Calculated properties

crystal & case & theory & remark & ¹⁷O quadrupolar coupling constant C_Q [MHz] \\
\hline
a-InGaZnO4 obtained at a quenching rate of 3 K ps⁻¹ & O atom (bonded to 1 In and 3 Zn; 3.51 Å from the defect) at an O vacancy holding one H (charge -1; as H on metal; the missing O was bonded to 1 Ga and 3 Zn; nearest metals Zn at 2.0 Å, Ga at 2.0 Å, In at 2.1 Å, Zn at 2.8 Å and Ga at 2.9 Å) & LAK on r2SCAN geometries & such values missed their lab check; a learned potential made the glass; metals trap two of the electrons, and in HSE06 such forms are almost never as stable as charge +1 & 3.77 \\